Compound & Symmetry & System & Method & Remark & Computed band gap [eV] & experimental value \\
\hline
α-tetraphosphorus pentasulfide & - & - & DD-RSH-CAM & - & 3.9 & - \\
hexagonal Ga2S3 & P61 & - & DD-RSH-CAM with spin-orbit coupling & - & 3.5 & Ga2S3 (Cc): band gap = 2.8 eV \\
beta1-Cu3Al & Fm-3m & - & r2SCAN meta-GGA & - & 0.0 & - \\
wurtz-stannite Ag2HgGeS4 & Pmn2_1 & - & DD-RSH-CAM with spin-orbit coupling & - & 1.7 & - \\
LiGd2RuO6 & P2_1/c & - & r2SCAN meta-GGA & - & 1.3 & - \\
CaRh2O4 & Pnma & - & DD-r2SCANH with spin-orbit coupling & - & 2.5 & - \\
Sc3Al5O12 & Ia-3d & - & HSE06+D3 & - & 5.9 & - \\
α-NbO2 & I41/a & - & DD-r2SCANH with spin-orbit coupling & - & 1.4 & band gap = 0.88 eV \\
RbBaBr3 & R3c & - & r2SCAN+rVV10 & - & 5.0 & - \\
SmAgIn2 & P4/mbm & - & r2SCAN meta-GGA & 4f levels left out & 0.0 & - \\
anatase TiO2 & I41/amd & - & DD-r2SCANH & - & 3.9 & band gap = 3.2 eV (anatase, bulk) \\
Mg3Ta6O11 & P-3m1 & - & r2SCAN+rVV10 & - & 0.7 & - \\
ZnGaAsS & R3m & - & r2SCAN+rVV10 & - & 1.2 & - \\
Ca2TiSnSi2O10 & P-1 & - & HSE06 hybrid DFT & - & 5.0 & - \\
BaAu2GeSe4 & I222 & - & HSE06 hybrid DFT & - & 1.5 & - \\
Ag2GeSeS2 & Cmc2_1 & - & HSE06 hybrid DFT & - & 1.4 & - \\
Ba3Lu2O6 & I4/mmm & - & G0W0 with spin-orbit coupling & - & 4.1 & - \\
Sr2Ti6O11N2 & C2/m & - & r2SCANh & - & 2.8 & - \\
BiTa3O9 & P21/m & - & G0W0 with spin-orbit coupling & - & 4.4 & - \\
Cs2WO4 & Pnma & - & DD-RSH-CAM with spin-orbit coupling & - & 8.9 & - \\
Hf5ZrN6 & C2/m & - & r2SCAN meta-GGA & - & 0.0 & - \\
PbTi2O6 & C2/m & - & G0W0 with spin-orbit coupling & - & 2.3 & - \\
Ruddlesden-Popper Ba2ZrO4 & I4/mmm & - & G0W0 with spin-orbit coupling & - & 5.2 & - \\
Ca11Al14O32 & C2 & - & HSE06 hybrid DFT & - & 4.9 & - \\
ilmenite-type manganese metastannate & R-3 & - & r2SCAN meta-GGA & - & 1.0 & - \\
clausthalite (lead monoselenide) & - & - & HSE06+D3 & without spin-orbit coupling & 0.6 & band gap = 0.26 eV (NaCl type, at L) \\
LaAsO4 (lanthanum orthoarsenate) & I4_1/amd & - & r2SCAN meta-GGA & - & 4.9 & - \\
Ag2GaAlTe4 & I-4 & - & HSE06 hybrid DFT & - & 1.6 & - \\
Sc2(SeO3)2(SeO4) & P2_1/c & - & r2SCANh & - & 5.5 & - \\
AuScS2 & R-3m & start: r²SCAN & GW (G₀W₀@r2SCAN) & - & 2.5 & - \\
Ag2HgGeSe4 & I-42m & - & r2SCANh & - & 0.5 & - \\
KNa2Sb & Fm-3m & start: r²SCAN & GW (G₀W₀@r2SCAN) & - & 2.0 & band gap = 1.0 eV (cubic, p-type photocathode) \\